orthorhombic ordered Hf0.5Zr0.5O2 in #65, F in an interstitial position; r2SCAN; fluorine Bader net charge at a total defect charge of -1 -0.79 e
F-for-N substitution in a monoclinic HfO2(010) stack with TiN(001) electrodes on both sides and 3.7 extra O per nm², topmost electrode plane facing the oxide at interface 1, 5 Ti ligands, N_s = 9.4×10¹³ cm⁻²; PBEsol (remark: one site in one model); Bader effective charge of the F atom (negative = electrons gained) -0.84 e
interstitial F in a stack of orthorhombic Hf0.5Zr0.5O2 between TiN(111) electrodes with 5.6 more O per nm², in the electrode, 1.6 Å from interface 1, 6.3×10¹³ cm⁻²; HSE06 (remark: one site in one model; the defect moves or rebonds away from this site; run without spin); Bader effective charge of the F atom (negative = electrons gained) -0.89 e